When a neutral zirconium-site vacancy (next to 3 C and 3 N) in Zr8C4N3O in R-3m, no. 166 (32-atom supercell) is calculated with r2SCAN, the density of states within about 0.4 eV of the Fermi energy is 0.224 states/eV per atom.
We ran LDA on ZrIr5P in P4/mmm, no. 123 and found that its density of states within about 0.4 eV of the Fermi energy is 0.613 states/eV per atom.
When zinc at the copper position in orthorhombic Cu2GeSe3 in Imm2, no. 44 (x_Zn = 25%) is calculated with HSE06, the density of states within about 0.4 eV of the Fermi energy is 0.092 states/eV per atom.
When AgAlTe2 in Pmn2_1, no. 31 is calculated with LDA, the density of states within about 0.4 eV of the Fermi energy is 0.067 states/eV per atom.